amorphous In-Zn oxide (In:Zn = 1:1), O atom (bonded to 2 In and 2 Zn; 3.05 Å from the defect) at an O vacancy (charge 0; the missing O was bonded to 3 In and 1 Zn; nearest metals Zn at 1.6 Å, In at 2.0 Å, In at 2.0 Å, In at 2.9 Å and In at 3.1 Å) by r²SCAN (remark: not checked against measurements; a learned potential made the glass; with the core hole its sign may differ) => initial-state O 1s core-level shift (CLS) from the mean O binding energy in the defect-free film 0.24 eV, initial-state oxygen 1s core-electron binding energy minus that of the same atom without the defect 0.15 eV